First-principles data

We ran r²SCAN+rVV10 on In$_{2}$WO$_{5}$(O$_{2}$) [P2$_{1}$/c] and found that its magnetic moment is 0.00 μB/atom.
We ran r2SCAN on VFe$_{2}$Ir [F$\bar{4}$3m] and found that its magnetic moment is 1.33 μB/atom.
When Li$_{3}$Y$_{2}$InF$_{12}$ [I4$_{1}$/a] is calculated with r2SCAN, the magnetic moment is 0.00 μB/atom.
We ran r2SCAN on Sr$_{3}$La$_{2}$As$_{4}$ [P2$_{1}$/c] and found that its magnetic moment is 0.00 μB/atom.
We ran HSE06+D3 on Ti$_{8}$Cu$_{3}$Te [C2/m] and found that its magnetic moment is 0.00 μB/atom.
We ran r²SCAN+rVV10 on VMo$_{2}$S$_{6}$ [Cmcm] and found that its magnetic moment is 0.00 μB/atom.
When LaGeP$_{2}$ [P$\bar{1}$] is calculated with r²SCAN+rVV10, the magnetic moment is 0.00 μB/atom.
We ran r2SCAN on Mn$_{6}$Ga$_{2}$Ge [C2/m] (remark: the magnetic order is undecided) and found that its magnetic moment is 0.00 μB/atom.
When Sr$_{9}$LaNi$_{5}$O$_{20}$ [I4] is calculated with r2SCAN (remark: the magnetic order is undecided), the magnetic moment is 0.03 μB/atom.
When Ca$_{2}$B$_{6}$O$_{11}$ [P4bm] is calculated with r2SCAN, the magnetic moment is 0.00 μB/atom.
When Si3BP5 [C2/m] is calculated with r²SCAN+rVV10, the magnetic moment is 0.00 μB/atom.
When spinel CdGa$_{2}$O$_{4}$ [Fd$\bar{3}$m] is calculated with r²SCANh, the magnetic moment is 0.00 μB/atom.
We ran r2SCAN on Mn$_{2}$CoZn [P4/mmm] and found that its magnetic moment is 0.00 μB/atom.
We ran r²SCAN+rVV10 on PtSnS$_{2}$ [Pc] and found that its magnetic moment is 0.00 μB/atom.
We ran r²SCAN+U on CeCu₂O₄ [I4₁/a, tetragonal] and found that its magnetic moment is 0.00 μB/atom.
When Sb(TeO$_{3}$)Cl [R32] is calculated with r2SCAN, the magnetic moment is 0.00 μB/atom.
When NiCuSi$_{2}$ [Cmm2] is calculated with r2SCAN, the magnetic moment is 0.00 μB/atom.
When ScRe$_{3}$Fe$_{8}$Be$_{4}$ [Pm$\bar{3}$m] is calculated with r2SCAN, the magnetic moment is 0.00 μB/atom.
We ran r²SCAN+rVV10 on FeScGeSe5 [Cmc21] and found that its magnetic moment is 0.00 μB/atom.
We ran r2SCAN on Sc$_{2}$OH$_{4}$ [R3m] and found that its magnetic moment is 0.00 μB/atom.
When AgMoPO$_{4}$F$_{2}$ [I$\bar{4}$] is calculated with r²SCAN+rVV10, the magnetic moment is 0.00 μB/atom.
We ran r²SCAN+rVV10 on Na$_{2}$AlIO$_{6}$ [Fm$\bar{3}$m] and found that its magnetic moment is 0.00 μB/atom.
We ran r2SCAN on MgGa$_{2}$GeMo$_{2}$O$_{10}$ [P2/c] and found that its magnetic moment is 0.00 μB/atom.
We ran HSE06 on Li4Mn3Sn2O9 [P63cm] and found that its magnetic moment is 0.00 μB/atom.